Simulation summary

| Formula | Case | Functional | Remark | Intensity-weighted average harmonic wavenumber [cm⁻¹] |
|---|---|---|---|---|
| α-cristobalite SiO₂(101) surface with 4.9 single silanol groups per nm² | band of the bend of CH bonded to two C and Ru (mixed with the C-C stretch of CH bonded to two C and Ru; the highest in wavenumber of 3 such; 2 modes per cell) at the reacting site before the step O-Ru(EtCp)* + N2H4 → O-Ru(NHNH2)* + EtCpH (earlier: Ru(EtCp)(dmpd) binds at O-H and loses dmpd as Hdmpd; dmpd = 2,4-dimethylpentadienyl), 1.6 nm² cell | r²SCAN+rVV10 | such values missed their lab check in r2SCAN+rVV10 | 1221 |